DFT results

orthorhombic AgYCaTe3 (No. 62) by r2SCAN+rVV10 -> root-mean-square displacement of silver atoms along a at 298 K 0.142 angstrom, rms displacement of Ag along the b axis at 298 K 0.130 angstrom, rms vibrational amplitude of silver in the c direction at 298 K 0.133 angstrom, root-mean-square displacement of calcium atoms along a at 298 K 0.120 angstrom, rms displacement of Ca along the b axis at 298 K 0.107 angstrom, rms vibrational amplitude of calcium in the c direction at 298 K 0.146 angstrom
rhombohedral Be2SiO4 (No. 148) by r²SCAN -> rms vibrational amplitude of beryllium in the c direction at 298 K 0.066 angstrom, Be RMS displacement ⊥ c at 298 K 0.070 angstrom, rms vibrational amplitude of silicon in the c direction at 298 K 0.051 angstrom, Si RMS displacement ⊥ c at 298 K 0.055 angstrom, rms vibrational amplitude of oxygen in the c direction at 298 K 0.061 angstrom, O RMS displacement ⊥ c at 298 K 0.067 angstrom
SrNi2O4 (P21/m) by r2SCAN+U -> root-mean-square displacement of strontium atoms along a at 298 K 0.090 angstrom, rms displacement of Sr along the b axis at 298 K 0.069 angstrom, rms vibrational amplitude of strontium in the c direction at 298 K 0.098 angstrom, root-mean-square displacement of nickel atoms along a at 298 K 0.056 angstrom, rms displacement of Ni along the b axis at 298 K 0.068 angstrom, rms vibrational amplitude of nickel in the c direction at 298 K 0.062 angstrom
triclinic Cu4P3Se4 (No. 2) by r²SCAN -> root-mean-square displacement of copper atoms along a at 298 K 0.163 angstrom, rms displacement of Cu along the b axis at 298 K 0.140 angstrom, rms vibrational amplitude of copper in the c direction at 298 K 0.154 angstrom, root-mean-square displacement of phosphorus atoms along a at 298 K 0.090 angstrom, rms displacement of P along the b axis at 298 K 0.095 angstrom, rms vibrational amplitude of phosphorus in the c direction at 298 K 0.097 angstrom
monoclinic Rb5SiO5H (No. 12) by r²SCAN -> root-mean-square displacement of silicon atoms along a at 298 K 0.094 angstrom, rms displacement of Si along the b axis at 298 K 0.108 angstrom, rms vibrational amplitude of silicon in the c direction at 298 K 0.099 angstrom, root-mean-square displacement of oxygen atoms along a at 298 K 0.130 angstrom, rms displacement of O along the b axis at 298 K 0.140 angstrom, rms vibrational amplitude of oxygen in the c direction at 298 K 0.136 angstrom
rhombohedral BiTlSe2 (No. 166) by r2SCAN+rVV10 -> rms vibrational amplitude of thallium in the c direction at 298 K 0.147 angstrom, Tl RMS displacement ⊥ c at 298 K 0.149 angstrom, rms vibrational amplitude of bismuth in the c direction at 298 K 0.120 angstrom, Bi RMS displacement ⊥ c at 298 K 0.107 angstrom, rms vibrational amplitude of selenium in the c direction at 298 K 0.108 angstrom, Se RMS displacement ⊥ c at 298 K 0.099 angstrom
trigonal Hf2N2S (No. 164) by r²SCAN -> rms vibrational amplitude of hafnium in the c direction at 298 K 0.058 angstrom, Hf RMS displacement ⊥ c at 298 K 0.056 angstrom, rms vibrational amplitude of nitrogen in the c direction at 298 K 0.064 angstrom, N RMS displacement ⊥ c at 298 K 0.066 angstrom, rms vibrational amplitude of sulfur in the c direction at 298 K 0.069 angstrom, S RMS displacement ⊥ c at 298 K 0.078 angstrom
orthorhombic Pr4O4Se3 (No. 38) by r²SCAN -> root-mean-square displacement of praseodymium atoms along a at 298 K 0.078 angstrom, rms displacement of Pr along the b axis at 298 K 0.069 angstrom, rms vibrational amplitude of praseodymium in the c direction at 298 K 0.080 angstrom, root-mean-square displacement of oxygen atoms along a at 298 K 0.081 angstrom, rms displacement of O along the b axis at 298 K 0.074 angstrom, rms vibrational amplitude of oxygen in the c direction at 298 K 0.094 angstrom